Simulation summary

| formula | case | theory | remark | log10 of the reaction probability at 250 °C |
|---|---|---|---|---|
| bare (100) face of TiN | reaction [C8H17S]* + Mo(CO)6 → [C8H17S]Mo(CO)5* + CO at a full inhibitor layer of 1-octanethiol (bound by OctSH → C8H17S* + ½ H2; 5.6 per nm²), less one molecule per cell,, 1.78 nm² cell, gas at 10 Pa | transition-state theory on rev-vdW-DF2//r2SCAN+rVV10 | not checked against measurements; from a constrained structure, not a true saddle; the reference layer relaxed to a lower form; with estimated vibrations | -35.5 |